First-principles data

* CuCrO2 (space group R-3m): DFT (HSE06) bandgap of the HSE06 calculation used as input to G0W0 3.27 eV